DFT results

According to DFT (r2SCAN), MnVS$_3$ (space group P2$_1$/m, monoclinic) has a TD-DFT optical penetration depth δ$_p$ at λ = 30.4 nm of 63.3 nm, a TD-DFT optical penetration depth δ$_p$ at λ = 58.4 nm of 10.3 nm, a R(30.4 nm) from TDDFT of 0.18 % and a R(58.4 nm) from TDDFT of 22.2 %.
At the DFT (r2SCAN) level, TcIrSi$_3$ (space group Pbcn, orthorhombic) shows a shear modulus μ of 130 GPa and a Young's modulus of 327 GPa.
According to r2SCAN+U, Lu$_2$CuMnO$_6$ (space group P2$_1$/c, monoclinic) has a V/N of 11 Å³/atom.
According to r2SCAN+rVV10, Ba4P6N12S (space group I-43m) has a ΔE$_f$ of -1.1 eV per atom.
According to DFT (LDA), NaLiBaGa$_2$O$_2$N$_2$ (space group P2/m, monoclinic) has a B$_0$ of 106 GPa.
At the DFT (r2SCAN) level, the Nb$_6$IrSi (2 0 1) surface (space group Pm$\bar{3}$, cubic) shows a surface energy σ of 2.5 J/m2.
According to DFT (r2SCAN), the CaFeH$_3$ (2 2 1) surface (space group Pm$\bar{3}$m, cubic) has a surface energy σ of 1.1 J/m2.
At the vdW-DF-cx level, Y$_2$InTe$_4$ (space group P3m1, trigonal) shows a ΔE$_f$ of -1.0 eV per atom.